* In3PSb2 (space group P3m1), Te(Sb) (site 1 of 2), 1 in 8: PBEsol density of states within about 0.4 eV of the Fermi level 0.126 states/eV per atom